the reaction Mo(cyclo[CCHCHCHCH])(Cp)* → Mo(Cp)* + cyclo[CCHCHCHCH]* on Si-terminated hexagonal MoSi2(10-11) by rev-vdW-DF2 (remark: the saddle has no imaginary mode on a rigid slab) → Mo-C bond length in the transition state (breaking bond) 3.21 Å, Q_ads^TS (Bader, net) -0.90 e, ΔZPE‡ (forward) -0.02 eV